| Crystal | System | Method | Remark | Result |
|---|---|---|---|---|
| splitting of SiHOC(CH3)(CHC(CH3)(O))* on Ru(10-11) into co-product adsorbates acetylacetonate (acac*) and SiH* | acac: acetylacetonate | r2SCAN+rVV10//rev-vdW-DF2 | the same calculation in rev-vdW-DF2 missed its lab check | ETS − EIS, with the adsorbed reactant as initial state 0.50 eV |
| gas-phase ligand exchange Pt(MeCp)(CH3)3 + GeH4 → PtH(MeCp)(CH3)2 + GeH3CH3 | - | r2SCAN-D4 on a saddle from the learned potential OrbMol-v2 | not checked against measurements; DFT didn't confirm this saddle | singlet TS electronic energy with respect to the isolated reactants 119.2 kJ/mol |
| β-Si3N4(0001) (NH2: 6.0 nm⁻², NH: 6.0 nm⁻²) | band of the antisymmetric N-H stretch of weakly hydrogen-bonded NH2 bonded to Si (3 modes per cell) at the reacting site before the step N-H* + RuCp2 → N-Ru(C5H5)* + CpH, cell covering 1.5 square nanometres | r2SCAN+rVV10 | such values missed their lab check in r2SCAN+rVV10; rough for a hydrogen-bonded group | anharmonicity-corrected wavenumber (Morse model) 3441 1/cm |
| dissociation of adsorbed H2O into adsorbed OH and H on Ir(111) at an EtCp precoverage of 1.9 nm⁻² | 1.61 nm² of surface per periodic cell | RPBE//rev-vdW-DF2 | not checked against measurements | reaction energy with each species adsorbed separately 0.14 eV |
| amorphous oxide of In and Zn in the atomic ratio 2:1 | In atom (neighbours O at 2.04, 2.09, 2.15 and 2.38 Å; H at 1.80 Å; nearest metal In at 3.29 Å; 1.68 Å from the defect) at an O vacancy holding one H (charge +1; as H on metal; the missing O was bonded to 3 In; nearest metals In at 1.7 Å, In at 2.0 Å, In at 3.3 Å, Zn at 3.5 Å and In at 3.6 Å) | HSE06 ΔSCF on r2SCAN geometries | not checked against measurements; a learned potential made the glass; includes a lasting rearrangement of the glass; without the cell's charged background, about 0.2 eV higher per unit of positive charge | In 3d core-level binding energy shift relative to the In average in the defect-free film -0.12 eV |
| Si-site vacancy close to the SiO2/Si0.5Ge0.5(001) interface with relaxed Si0.5Ge0.5 | 8.9 Å deep in Si0.5Ge0.5 from interface 2, site coordinated by 2 Ge and 2 Si | r²SCAN | one site in one model; a nearby site is lower; a lower state of another sort isn't counted; not converged with the cell's size; the same calculation in HSE06 missed its lab check | spacing of the (q/q−1) and (q+1/q) charge transition levels, U_eff = ε(q/q−1) − ε(q+1/q), at q = -2 0.45 eV |
| Mg at the Σ19 (331)[1-10] symmetric tilt grain boundary in fcc Al | one solute atom per 0.87 nm² | r²SCAN | not checked against measurements | surface segregation energy from a substitutional site in bulk Al, solute at its most stable site on either fracture surface (negative if bound) -0.52 eV |
| Al(iPr-amd)(CH3) adsorbed on Al/Cu-terminated η2-CuAl(001) (axes b < c < a) | iPr-amd: N,N'-diisopropylacetamidinate | rev-vdW-DF2 | this method missed its lab check | formation energy relative to Al(s), CH4(g), NH3(g) and H2(g) 4.46 eV |
| bare (100)-oriented germanium surface with asymmetric dimers in a primitive (2×2) pattern | Cl atom (bonded to Ge of the surface) of the adsorbed product of the step SiCl3* → SiCl2* + Cl* (earlier: Si2Cl6 dissociates at its bond to SiCl3; SiCl3 = trichlorosilyl), coverage 0.78 × 10¹⁴ cm⁻² | PBEsol ΔSCF on r2SCAN+rVV10 geometries | not checked against measurements; the product may have lower forms | Cl 2p3/2 core-electron binding energy shift (ΔCEBE) relative to Cl bound to Si in an isolated Si2Cl6 molecule -3.39 eV |
| gaseous ZnMe(iBu) | name: isobutyl(methyl)zinc | binary-encounter-Bethe (BEB) theory on G0W0 levels//ωB97X-D3(BJ) | not checked against measurements | total electron impact ionisation cross-section at 70 eV 18.1 Å²; total electron impact ionisation cross-section at 100 eV 17.8 Å²; total electron impact ionisation cross-section at 200 eV 14.5 Å²; total electron impact ionisation cross-section at 500 eV 8.86 Å²; total electron impact ionisation cross-section at 1000 eV 5.51 Å² |
| free-standing GaS monolayer with an Pd adatom | - | dielectric-dependent range-separated hybrid r2SCAN | - | most stable charge state for EF at midgap 0.00 e; highest stable charge state 1 e; lowest stable charge state -2 e |
| amorphous oxide with a metal composition of In:Ga:Zn = 4:1:1 | O atom (bonded to 2 In, 1 Ga and 1 Zn; 3.98 Å from the defect) at an O vacancy holding one H (charge -1; as H on metal; the missing O was bonded to 4 In; nearest metals In at 1.8 Å, In at 2.1 Å, In at 2.5 Å, In at 2.5 Å and Ga at 3.4 Å) | r²SCAN | such values missed their lab check; a learned potential made the glass; it may ionize in a larger cell; metals trap two of the electrons, and in HSE06 such forms are almost never as stable as charge +1 | ¹⁷O QCC (C_Q) 3.44 MHz; η (EFG) 0.46 |
| substitutional Y on the Cu site in amorphous Cu50Zr50 | mean value over the sites sampled | r²SCAN | not checked against measurements; a learned potential made the glass; some hops differ from the host atom's; only 1 site gave a value; sites were chosen for an easy hop of the host's atom | E_bind to an adjacent Cu vacancy (> 0 for attraction) -0.15 eV |
| SiHCl2 adsorbed on Si-terminated CoSi2(111) precovered with 2.7 Me-amd per nm² | 1.49 nm² cell, Me-amd: N,N'-dimethylacetamidinate | r2SCAN+rVV10//rev-vdW-DF2 | the same calculation in rev-vdW-DF2 missed its lab check on clean surfaces; the layer has a lower arrangement that the search missed; the clean surface's cell may differ in width | ΔΔE_ads vs. clean surface (positive = weaker binding) 0.16 eV |
| amorphous In-Ga-Zn oxide (In:Ga:Zn = 2:1:2) | Zn atom (bonded to 5 O; to 4 O without the defect; 2.68 Å from the defect) at interstitial H (charge -1; as a hydroxyl; nearest metals In at 2.7 Å, Zn at 2.7 Å, Zn at 2.7 Å, Ga at 2.9 Å and Zn at 3.0 Å) | HSE06 on r2SCAN geometries | such values missed their lab check; a learned potential made the glass; metals trap two of the electrons, and in HSE06 such forms are almost never as stable as charge +1; includes a lasting rearrangement of the glass | C_Q (e²qQ/h) of ⁶⁷Zn 27.5 MHz |
| inward diffusion of N at the Si-terminated PtSi(011) surface | axes b < a < c, 1.3 N atoms/nm², from its most stable site on the surface to that up to 2.37 Å deep | r2SCAN+rVV10 on rescaled rev-vdW-DF2 geometries | not checked against measurements; metastable, as a structure with a displaced host atom lies lower; the saddle leads to a state with a displaced host atom; not the effective barrier, as the route passes a lower minimum that would trap the atom | energy of the saddle point relative to the starting site, without zero-point energy 1.28 eV |